Computed values

MgPd₆Sb(100) [P4/mmm] was studied in r²SCAN, where its E_vac − EF equals 4.60 eV.
Ca₆SnO₈(311) [Fm3̄m] was studied in r²SCAN, where its surface energy γ equals 1.43 J/m^2.
Within r²SCAN, CeZr₃O₈ [I4̄2m] is found to have a bulk modulus of 166 GPa.
Within r²SCAN, Zr₈O₂N₃ [R3̄m] is found to have a ΔEf of -1.74 eV atom⁻¹.